Calculated properties

Task: estimate the r²SCAN result for normal Si-O bond near the interface of a-SiO2 on a-InGaZnO4 (0.4 Å into the amorphous InGaZnO4 from interface 1, total charge 0, reaction: Si-O + H2S → Si-SH + H-O) (remark: one path at one site in one model; not checked against measurements).
Answer: initial-state energy relative to the isolated neutral site and gas-phase H2S 0.81 eV, ETS relative to neutral site + H2S(g) 4.43 eV and EFS relative to neutral site + H2S(g) 2.26 eV